Simulation summary

formula  case  theory  remark  bulk-to-segregation-site energy difference for the solute, substitutional in bulk RuAl as reference (negative = exothermic segregation) [eV]
Si_Al at the Σ5 (310)[001] STGB of CsCl-type RuAl  substituting for Al 2.0 Å from the boundary plane, one solute atom per 0.84 nm²  r2SCAN  not checked against measurements  -0.01